DFT results

We ran HSE06 on r²SCAN geometries on an O atom (bonded to 2 In and 1 Zn; 3.76 Å from the defect) at an O vacancy (charge +2; the missing O was bonded to 1 In, 1 Ga and 1 Zn; nearest metals Zn at 2.2 Å, Ga at 3.0 Å, Zn at 3.4 Å, In at 3.4 Å and Zn at 3.4 Å) in low-density amorphous InGaZnO₄ (5.24 g/cm³) (remark: such values missed their lab check; a learned potential made the glass; the structure isn't a minimum in HSE06; includes a lasting rearrangement of the glass) and found that its ¹⁷O C_Q is 4.93 MHz.